Calculated properties

With HSE06 hybrid DFT, we obtain for the (11-20) face of ordered SnS0.5Se0.5 in R-3m (4.2-Å-thick slab) an ionization potential (IP) of 5.31 eV. Calculations on the (110) face of orthorhombic tridymite (silicon dioxide) in C2221 (4.4-Å-thick slab) with GGA-PBE yield an ionization potential (IP) of 8.33 eV. Measurements on SiO2 (amorphous) find an ionisation energy of 9.4 eV. Calculations on the (110) face of InGa2P3 in Cmc21 (7.7-Å-thick slab) with WC yield an ionization potential (IP) of 5.55 eV. With GGA-PBE, we obtain for the (11-20) face of AlGaMgO4 in R3m (7.9-Å-thick slab) an ionization potential (IP) of 5.78 eV.